Computed values

| Crystal | Space group | System | Theory | Remark | Result |
|---|---|---|---|---|---|
| wurtzite BeO | P63mc | vacancy of Be next to a vacancy of O | r2SCAN | v_Be–v_O(-4) is lower with its parts further apart; v_Be–v_O(-4) may not be converged | binding energy (positive if they attract) (v_Be(-2) + v_O(-2) → v_Be–v_O(-4)) -1.71 eV |
| monoclinic ZrO2 | - | hafnium atom occupying a zirconium lattice site neighboring an oxygen monovacancy (HfZr–VO) | PBE0 | - | binding energy (positive if they attract) (Hf_Zr(0) + v_O(+2) → Hf_Zr–v_O(+2)) 0.01 eV; binding energy (positive if they attract) (Hf_Zr(0) + v_O(+1) → Hf_Zr–v_O(+1)) -0.04 eV; binding energy (positive if they attract) (Hf_Zr(0) + v_O(0) → Hf_Zr–v_O(0)) -0.03 eV; binding energy (positive if they attract) (Hf_Zr(0) + v_O(-1) → Hf_Zr–v_O(-1)) -0.04 eV |
| Si | - | substitutional selenium atom neighboring an oxygen interstitial (Se_Si–O_i) | HSE06 | - | binding energy (positive if they attract) (Se_Si(+2) + O_i(0) → Se_Si–O_i(+2)) 0.32 eV; binding energy (positive if they attract) (Se_Si(+1) + O_i(0) → Se_Si–O_i(+1)) 0.26 eV; binding energy (positive if they attract) (Se_Si(0) + O_i(0) → Se_Si–O_i(0)) 0.20 eV |
| α-quartz SiO2 | P3_221 | phosphorus atom occupying a silicon lattice site neighboring a hydrogen interstitial (P_Si–H_i) | r2SCAN | - | binding energy (positive if they attract) (P_Si(+1) + H_i(-1) → P_Si–H_i(0)) 2.12 eV |
| rutile SnO2 | P4_2/mnm | niobium atom occupying a tin lattice site neighboring a tin monovacancy (NbSn–VSn) | HSE06 | Nb_Sn–v_Sn can rearrange into a lower defect; v_Sn(-4) may not be converged; v_Sn can rearrange into a lower defect | binding energy (positive if they attract) (Nb_Sn(+1) + v_Sn(-4) → Nb_Sn–v_Sn(-3)) 3.20 eV |
| cuprite (Cu2O) | - | nitrogen atom occupying an oxygen lattice site neighboring a copper monovacancy (NO–VCu) | HSE06 | - | binding energy (positive if they attract) (N_O(0) + v_Cu(-1) → N_O–v_Cu(-1)) -0.07 eV |
| o-HfO2 | Pca2_1 | scandium atom occupying a hafnium lattice site neighboring a silicon atom occupying a hafnium lattice site (ScHf–SiHf) | PBE0 | the host may rearrange around Sc_Hf–Si_Hf(+2); the host may rearrange around Sc_Hf(+1) | binding energy (positive if they attract) (Sc_Hf(+1) + Si_Hf(+1) → Sc_Hf–Si_Hf(+2)) 0.25 eV |
| fluorite CaF2 | - | yttrium atom occupying a calcium lattice site neighboring a hydrogen interstitial (Y_Ca–H_i) | r2SCAN | the host may rearrange around Y_Ca–H_i(-1) | binding energy (positive if they attract) (Y_Ca(0) + H_i(-1) → Y_Ca–H_i(-1)) 0.62 eV |